DFT results

1. amorphous form of InGaZnO$_{4}$, O atom (bonded to 2 In and 2 Zn; 3.68 Å from the defect) at an O vacancy holding one H (charge +1; as H on metal; the missing O was bonded to 3 In and 1 Zn; nearest metals Zn at 1.8 Å, In at 2.2 Å, In at 2.3 Å, In at 2.5 Å and Zn at 3.0 Å): r²SCAN (remark: not checked against measurements; a learned potential made the glass; without the cell's charged background, about 0.2 eV higher per unit of positive charge; with the core hole its sign may differ) initial-state contribution to the O 1s binding energy shift from the average over O atoms in the defect-free film 0.18 eV, initial-state chemical shift of the O 1s XPS binding energy from the same atom's defect-free value 0.25 eV